First-principles data

crystal, space group, system, functional, remark, result
Sn3NbS8, P3m1, "Br_S (site 3 of 8), 1/24 substitution", BEEF-vdW, "doubtful: the cells may differ in a second way, such as a distortion that only some of them made, so their differences needn't come from the stated change", substitution energy 0.09 eV
α-OsP4, -, "(010) surface plane, d_slab = 18.7 Å", r2SCAN+SOC, doubtful: it includes the strain energy of another functional's geometry, surface energy σ 1.63 J m-2